## YAl2 (yttrium dialuminide) [No. 141], (114) slab
r²SCAN results
work function: 3.95 eV

## Heusler Ni2TiGa [Fm-3m], (211) surface, no spin
r²SCAN results
work function: 4.09 eV

## InAsSe [Pnma]
r²SCAN+rVV10 results
energy of formation: -0.41 eV/atom

## ZrNi3Si2 [C2/m]
r²SCAN results
elongation of the equilibrium shape: 1.02
flatness of the equilibrium shape: 1.03
share of the equilibrium shape on its main form of face: 35.9 %
mean surface energy of the equilibrium shape: 2.13 J/m²
formation energy of a 5 nm particle: -0.548 eV per atom
sphericity of the equilibrium shape: 0.94

## Y11TaF36 [No. 5]
r²SCAN results
remark: the magnetic order is undecided
net moment: 0.04 μB/atom

## Li24PtNb7O32 [R3m]
r²SCAN results
bulk modulus: 103 GPa

## GaSb2Te2Cl4 [P-1]
r²SCAN+rVV10 results
shear modulus: 6 GPa
Young's modulus: 16 GPa

## NbRh [No. 123], (101) slab
r²SCAN results
remark: on (101)
barrier to splitting gaseous H2O in r2SCAN: 0.00 eV